BiPd(10-10) slab (P63/mmc), d_slab = 11.2 Å / GGA-PBE / DOS within ~0.2 eV of EF: 0.690 states/eV per atom
bcc W(111) slab, d_slab = 5.5 Å / optB86b-vdW / DOS within ~0.2 eV of EF: 0.838 states/eV per atom
Al4P2S3 (P-6m2) / vdW-DF-cx / DOS within ~0.2 eV of EF: 0.192 states/eV per atom
RuCoAl2(110) slab (P4/mmm), d_slab = 4.1 Å / GGA-PBE / DOS within ~0.2 eV of EF: 1.489 states/eV per atom
ordered Zr0.5Ti0.5Si2(110) slab (F222), d_slab = 8.5 Å / LDA / DOS within ~0.2 eV of EF: 0.644 states/eV per atom
YMnAl(100) slab (P4/nmm), d_slab = 10.5 Å / LDA / DOS within ~0.2 eV of EF: 1.052 states/eV per atom / spin polarization near the Fermi level: -21.95 % / largest single-site spin moment (m_max): 2.490 Bohr magnetons
Zr2Ti2VN5 (Imm2) / LDA / DOS within ~0.2 eV of EF: 0.522 states/eV per atom / largest single-site spin moment (m_max): 0.000 Bohr magnetons
Ta2WRu(110) slab (P4/mmm), d_slab = 11.2 Å / WC / DOS within ~0.2 eV of EF: 0.753 states/eV per atom
beta-MoB(001) slab, d_slab = 10.7 Å / r²SCAN / DOS within ~0.2 eV of EF: 0.589 states/eV per atom
NbWS2Se2 (Cm) / LDA / DOS within ~0.2 eV of EF: 0.500 states/eV per atom
WTiO4(010) slab (Cmmm), d_slab = 10.3 Å / r²SCAN / DOS within ~0.2 eV of EF: 0.667 states/eV per atom
CrB-type CaSi(001) slab, d_slab = 11.7 Å / optB88-vdW (remark: doubtful) / DOS within ~0.2 eV of EF: 0.221 states/eV per atom
W2MoN3(010) slab (Cm), d_slab = 7.2 Å / r2SCAN+D3(BJ)-ATM / DOS within ~0.2 eV of EF: 0.537 states/eV per atom
Li3InGa (R3m) / GGA-PBEsol / DOS within ~0.2 eV of EF: 0.211 states/eV per atom
CoPdGe2(001) slab (P21), d_slab = 14.6 Å / LDA / DOS within ~0.2 eV of EF: 0.566 states/eV per atom
MnP-type NiSi (Pnma), (100) surface, 10.2 Å film / GGA-PBE / DOS within ~0.2 eV of EF: 0.434 states/eV per atom